r²SCAN+rVV10 gives La3Pt3Bi4 in I-43d an atomic volume of 26.3 Å³/atom.